single Bi atom on freestanding 1H-WSe2 monolayer with two adjacent Se column vacancies (four Se atoms missing), as adsorbed
functional: r2SCAN+rVV10
remark: this method missed its lab check
distance of the atom from the monolayer mid-plane: 2.26 angstrom

Ag adatom on free-standing single-layer 1H-MoS2 under 2% biaxial tensile strain, with one S vacancy in the top face and one in the bottom face as close as possible, as adsorbed
functional: r2SCAN+rVV10
remark: this method missed its lab check
distance of the atom from the monolayer mid-plane: 2.17 angstrom

single titanium adatom on suspended monolayer PtSe2 (1T polytype) without defects, as adsorbed
functional: r2SCAN+rVV10
remark: this method missed its lab check
distance of the atom from the monolayer mid-plane: 1.15 angstrom

one Pd atom on suspended single-layer 1H-MoSe2 with two vertically aligned Se vacancies, one per face, at the transition state for crossing the sheet
functional: r2SCAN+rVV10
distance of the atom from the monolayer mid-plane: 0.48 angstrom
Bader effective charge of Pd, positive for electron loss: -0.62 e
Pd magnetic moment (Hirshfeld): 0.00 μB
total spin magnetic moment: 0 μB
shortest Pd–Mo distance d_min: 2.34 angstrom
E_def(sheet): 3.26 eV

one indium atom on an unsupported, defect-free monolayer of 1H-MoTe2, at the transition state for crossing the sheet
functional: r2SCAN+rVV10
distance of the atom from the monolayer mid-plane: 2.32 angstrom
Bader effective charge of In, positive for electron loss: 0.56 e
In magnetic moment (Hirshfeld): 0.20 μB
total spin magnetic moment: 1 μB
shortest In–Te distance d_min: 2.67 angstrom
shortest In–Mo distance d_min: 3.05 angstrom

one Cs atom on free-standing pristine monolayer 1H-NbS2, at the transition state for passing through
functional: rev-vdW-DF2
distance of the atom from the monolayer mid-plane: 0.00 angstrom
Bader effective charge of Cs, positive for electron loss: 0.45 e
Cs magnetic moment (Hirshfeld): 0.00 μB
total spin magnetic moment: 0 μB
shortest Cs–Nb distance d_min: 2.50 angstrom
shortest Cs–S distance d_min: 2.80 angstrom

single sodium adatom on suspended monolayer PtS2 (1T polytype) without defects, as adsorbed
functional: r2SCAN+rVV10
remark: this method missed its lab check
distance of the atom from the monolayer mid-plane: 3.21 angstrom

single Ir atom on unsupported pristine trigonal-prismatic (1H) monolayer MoS2 at 4% equibiaxial tensile strain, at the transition state for crossing the sheet
functional: r2SCAN+rVV10
distance of the atom from the monolayer mid-plane: 1.08 angstrom
Bader effective charge of Ir, positive for electron loss: 0.09 e
Ir magnetic moment (Hirshfeld): 0.03 μB
total spin magnetic moment: 1 μB
shortest Ir–Mo distance d_min: 2.24 angstrom
shortest Ir–S distance d_min: 2.30 angstrom

one Ne atom on defective freestanding ML h-BN (single V_B), at the top of the permeation barrier
functional: r2SCAN+rVV10
guest–midplane distance: 0.07 angstrom
lateral distance from the defect center: 0.14 angstrom
Bader net charge Q_Ne: -0.02 e
shortest guest–sheet Ne–N distance: 2.06 angstrom
shortest guest–sheet Ne–B distance: 2.50 angstrom
in-plane dilation Δr of the opening, as the mean displacement of the closest atoms away from the guest: 0.13 angstrom

single Hf atom on freestanding 1T-SnS2 monolayer with two S vacancies at nearest sites on opposite faces, as adsorbed
functional: r2SCAN+rVV10
remark: this method missed its lab check
distance of the atom from the monolayer mid-plane: 1.43 angstrom

Cs single atom on freestanding graphene with a V6 hole (one C6 ring removed) edged by 6 substitutional O atoms, at the transition state for crossing the sheet
functional: r2SCAN+rVV10
distance of the atom from the monolayer mid-plane: 0.00 angstrom
Bader effective charge of Cs, positive for electron loss: 0.92 e
shortest Cs–O distance d_min: 2.84 angstrom
E_def(sheet): 0.10 eV

single Y atom on freestanding 1H-WS2 monolayer with two adjacent S column vacancies (four S atoms missing), at the transition state for crossing the sheet
functional: r2SCAN+rVV10
distance of the atom from the monolayer mid-plane: 0.66 angstrom
Bader effective charge of Y, positive for electron loss: 1.67 e
Y magnetic moment (Hirshfeld): 0.04 μB
total spin magnetic moment: 1 μB
shortest Y–S distance d_min: 2.71 angstrom
shortest Y–W distance d_min: 2.76 angstrom

one Co atom on suspended single-layer 1H-NbS2 with two vertically aligned S vacancies, one per face, at the transition state for crossing the sheet
functional: rev-vdW-DF2
distance of the atom from the monolayer mid-plane: 0.00 angstrom
Bader effective charge of Co, positive for electron loss: -0.61 e
Co magnetic moment (Hirshfeld): 0.00 μB
total spin magnetic moment: 0 μB
shortest Co–Nb distance d_min: 2.26 angstrom
E_def(sheet): 0.52 eV

one vanadium atom on an unsupported, defect-free monolayer of 1H-TaS2, at the transition state for crossing the sheet
functional: rev-vdW-DF2
distance of the atom from the monolayer mid-plane: 0.54 angstrom
Bader effective charge of V, positive for electron loss: 1.10 e
V magnetic moment (Hirshfeld): 0.00 μB
total spin magnetic moment: 0 μB
shortest V–S distance d_min: 2.19 angstrom
shortest V–Ta distance d_min: 2.51 angstrom

one Sn atom on free-standing pristine monolayer 1H-MoSe2, at the transition state for passing through
functional: r2SCAN+rVV10
distance of the atom from the monolayer mid-plane: 0.88 angstrom
Bader effective charge of Sn, positive for electron loss: 0.75 e
Sn magnetic moment (Hirshfeld): 0.00 μB
total spin magnetic moment: 0 μB
shortest Sn–Se distance d_min: 2.44 angstrom
shortest Sn–Mo distance d_min: 2.54 angstrom

one antimony atom on an unsupported, defect-free monolayer of 1H-WS2, at the transition state for crossing the sheet
functional: r2SCAN+rVV10
distance of the atom from the monolayer mid-plane: 0.97 angstrom
Bader effective charge of Sb, positive for electron loss: 0.74 e
Sb magnetic moment (Hirshfeld): 0.20 μB
total spin magnetic moment: 1 μB
shortest Sb–S distance d_min: 2.34 angstrom
shortest Sb–W distance d_min: 2.53 angstrom